crystal & system & method & remark & layer-averaged cation Bader charge (cation layer 1 from the surface, mean of top and bottom) [e] & layer-averaged cation Bader charge (cation layer 2 from the surface, mean of top and bottom) [e] & layer-averaged cation Bader charge (cation layer 3 from the surface, mean of top and bottom) [e] \\
\hline
unsupported 6-cation-layer HfO2 (100) slab cleaved from the monoclinic P21/c phase & with 1 HF taken up on each face per 27 Å² cell & r²SCAN+rVV10 & not checked against measurements & 2.64 & 2.65 & 2.65 \\